First-principles data

Formula	Space group	System	Method	Remark	ΔEf [eV]
PbSnSe2	P-1	neutral Pb-on-Sn antisite (site 1 of 2), 24-atom cell, from the pure elements	TM	doubtful: it includes the strain energy of another functional's geometry	-0.2
Hf₆ZrC₃N₄	C2/m	neutral C vacancy (V_C) (site 2 of 2), 42 atoms per supercell, pure elements as reference	MACE-MPA-0 (machine-learned potential)	-	1.8
Ti₃Ta₂Al₂C₃	R3m	neutral C vacancy (V_C) (site 3 of 3), 40 atoms per supercell, pure elements as reference	SOGGA	doubtful: it includes the strain energy of another functional's geometry	3.3
AgBiW₂O₈	C2/m	neutral W vacancy (V_W) (4-fold site), 24 atoms per supercell, pure elements as reference	GGA-PBEsol	-	14.0
Zn₈SSeTe₆	Pmm2	neutral Te vacancy (V_Te) (site 1 of 3), 32 atoms per supercell, pure elements as reference	r²SCAN	-	3.3
Au₄Ga₃Sn₃	P3m1	neutral Sn vacancy (V_Sn) (site 3 of 3), 40 atoms per supercell, pure elements as reference	HSE	doubtful: it includes the strain energy of another functional's geometry	0.7
ScAg₈Zn₄	C2/m	neutral Zn-on-Ag antisite defect (Zn_Ag) (14-fold site), 26 atoms per supercell, pure elements as reference	r2SCAN+rVV10+SOC	doubtful: it includes the strain energy of another functional's geometry	0.1
MgY₂ZrO₆	P2₁/c	neutral Mg vacancy (V_Mg), 40 atoms per supercell, pure elements as reference	GGA-PBEsol	-	9.3
HfTa₅W₆	C2/m	neutral Ta vacancy (V_Ta) (site 1 of 3), 24 atoms per supercell, pure elements as reference	mBEEF	doubtful: it includes the strain energy of another functional's geometry	5.4
La₄Rh₃	I4̄3d	neutral Rh vacancy (V_Rh), 28-atom host supercell, Rh-rich regime	HSE	doubtful: it includes the strain energy of another functional's geometry	1.4
Sn2Se3	R-3m	neutral Sn interstitial, 35-atom cell, Sn-rich	PET-OMAD-S (machine-learned potential)	doubtful: it includes the strain energy of another functional's geometry	0.4
CsMnTe₂	P1̄	neutral Te vacancy (V_Te) (8-fold site), 32 atoms per supercell, pure elements as reference	r²SCAN	-	0.9
HfSe₃	-	neutral Hf vacancy (V_Hf) in a sheet, 32-atom host supercell, Hf-rich regime	r2SCAN+SOC	doubtful: it includes the strain energy of another functional's geometry	7.1
Ge₂BiGaTe₅	R3m	neutral Bi vacancy (V_Bi), 36 atoms per supercell, pure elements as reference	DFT-LDA	doubtful: it includes the strain energy of another functional's geometry	1.7
Sc₅AsSe₄	Immm	neutral Se-on-Sc antisite defect (Se_Sc) (site 2 of 3), 30 atoms per supercell, pure elements as reference	DFT-LDA	doubtful: it includes the strain energy of another functional's geometry	1.9
Y₆Sb₂As₃Te	P1̄	neutral native Te interstitial (Teᵢ), 36 atoms per supercell, pure elements as reference	HSE	doubtful: it includes the strain energy of another functional's geometry	2.9